- attack of aqueous NH₂O⁻ that breaks the Si–Si bond of the Si cluster model SiH₃-SiH₃, 3 additional explicit water molecules, 1 M etchant, associative mechanism: ωB97M-V/SMD//B3LYP-D4 (remark: this method missed its lab check) Gibbs energy change ΔG for forming the prereaction complex from the separated reactants at 25 °C 19.5 kJ/mol, ΔG for forming the first intermediate, an adduct, from the separate reactants at 25 °C 7.6 kJ/mol, relative free energy of the bond-cleaved second intermediate bearing a new group on its center (25 °C, sum of isolated reactants set to zero) 34.7 kJ/mol, ΔG(TS3, H transfer) vs. separated reactants at 25 °C 38.7 kJ/mol, Gibbs free energy of the product complex relative to the separated reactants at 25 °C -82.6 kJ/mol
- amorphous phase of In-Ga-Zn-O with 1:2:1 cation stoichiometry, Ga atom (bonded to 5 O; 3.12 Å from the defect) at interstitial H (charge +1; as a hydroxyl; nearest metals Ga at 2.4 Å, Ga at 2.4 Å, Zn at 2.6 Å, Zn at 2.7 Å and In at 2.8 Å): HSE06 on r2SCAN geometries (remark: such values missed their lab check; a learned potential made the glass; the sign means little, as η is near 1) quadrupole interaction constant C_Q of the ⁷¹Ga nucleus 9.3 MHz
- amorphous indium-gallium oxide (1:2 In:Ga), In atom (with a share of the trapped electrons; neighbours O at 2.09, 2.22, 2.28 and 2.32 Å; nearest metal In at 2.69 Å; 5.01 Å from the defect) at interstitial H (charge -1; as a hydroxyl; nearest metals Ga at 2.4 Å, Ga at 2.6 Å, In at 2.7 Å, Ga at 2.9 Å and In at 2.9 Å): HSE06 ΔSCF on r2SCAN geometries (remark: not checked against measurements; a learned potential made the glass; metals trap two of the electrons, and in HSE06 such forms are almost never as stable as charge +1; includes a lasting rearrangement of the glass; without the cell's charged background, about 0.2 eV higher per unit of positive charge) In 3d core-level binding energy shift relative to the In average in the defect-free film -0.35 eV
- AlN, O-for-N substitution (ON), net spin moment: 0 μB for charge +1, 1 μB for charge 0: DD-r2SCAN (remark: one charge is never the lowest (negative U); such values missed their lab check) Franck–Condon shift dFC in charge state +1, from the geometry of charge state 0 1.72 eV, Huang–Rhys factor on the q = +1 potential energy surface, starting from the q = 0 structure 28, effective phonon energy at charge +1, +1/0 configuration coordinate 57 meV, effective phonon energy at charge 0, +1/0 configuration coordinate 55 meV, 0 K emission peak width (FWHM) for capture of a VBM hole by the 0 charge state 0.79 eV